Calculated properties

DFT (r2SCAN) gives the D03 LaMg$_{3}$ (110) surface (LaMg$_{3}$ termination above LaMg$_{3}$) a directionally averaged tensile surface stress of 0.7 N/m. DFT (r2SCAN) predicts that interstitial sulfur ($\mathrm{S_{i}}$) diffusion in anatase O$_{2}$Ti (I4$_{1}$/amd, no. 141) (q = +2) has a migration barrier for 3D percolation of 1.11 eV.